Simulation summary

| crystal | system | functional | remark | total ionization cross section at an incident electron energy of 70 eV [Å²] | total ionization cross section at an incident electron energy of 100 eV [Å²] | total ionization cross section at an incident electron energy of 200 eV [Å²] | total ionization cross section at an incident electron energy of 500 eV [Å²] | total ionization cross section at an incident electron energy of 1000 eV [Å²] |
|---|---|---|---|---|---|---|---|---|
| gaseous Ru(O2CH) | name: (formato)ruthenium | binary-encounter-Bethe (BEB) theory on G0W0 levels//ωB97X-D3(BJ) | not checked against measurements | 12.6 | 12.5 | 10.4 | 6.33 | 3.90 |
| gaseous InMe2(iBu) | name: isobutyldimethylindium | binary-encounter-Bethe (BEB) theory on G0W0 levels//ωB97X-D3(BJ) | not checked against measurements | 23.5 | 22.7 | 18.0 | 10.6 | 6.45 |
| gaseous Ti(MeCp)I3 | name: triiodo(methylcyclopentadienyl)titanium | binary-encounter-Bethe (BEB) theory on G0W0 levels//ωB97X-D3(BJ) | not checked against measurements | 34.9 | 32.7 | 24.7 | 14.0 | 8.35 |
| gaseous Sn(OH)3 | name: trihydroxotin | binary-encounter-Bethe (BEB) theory on G0W0 levels//ωB97X-D3(BJ) | not checked against measurements | 9.77 | 9.75 | 8.07 | 4.90 | 3.01 |
| gaseous AsH2Me | name: methylarsine | binary-encounter-Bethe (BEB) theory on G0W0 levels//ωB97X-D3(BJ) | not checked against measurements | 8.25 | 7.72 | 5.78 | 3.24 | 1.92 |
| gaseous SeCl(SMe) | name: chloro(methanethiolato)selenium | binary-encounter-Bethe (BEB) theory on G0W0 levels//ωB97X-D3(BJ) | not checked against measurements | 14.9 | 14.0 | 10.5 | 5.92 | 3.52 |
| gaseous InI3 | name: indium triiodide | binary-encounter-Bethe (BEB) theory on G0W0 levels//ωB97X-D3(BJ) | not checked against measurements | 19.9 | 18.3 | 13.6 | 7.68 | 4.60 |
| gaseous Si(NHtBu)2 | name: bis(tert-butylamido)silicon | binary-encounter-Bethe (BEB) theory on G0W0 levels//ωB97X-D3(BJ) | not checked against measurements | 32.5 | 31.3 | 24.4 | 14.1 | 8.53 |
| gaseous SnMe3(NSi2H6) | name: (disilylamido)trimethyltin | binary-encounter-Bethe (BEB) theory on G0W0 levels//ωB97X-D3(BJ) | not checked against measurements | 24.7 | 23.4 | 17.8 | 10.1 | 6.00 |
| gaseous SnMe(OMe)2 | name: dimethoxo(methyl)tin | binary-encounter-Bethe (BEB) theory on G0W0 levels//ωB97X-D3(BJ) | not checked against measurements | 17.2 | 16.8 | 13.4 | 7.87 | 4.77 |
| gaseous GaMe2(OMe) | name: methoxodimethylgallium | binary-encounter-Bethe (BEB) theory on G0W0 levels//ωB97X-D3(BJ) | not checked against measurements | 14.4 | 14.2 | 11.6 | 7.13 | 4.44 |
| gaseous Zn(SMe)2 | name: bis(methanethiolato)zinc | binary-encounter-Bethe (BEB) theory on G0W0 levels//ωB97X-D3(BJ) | not checked against measurements | 17.4 | 16.7 | 13.2 | 7.88 | 4.87 |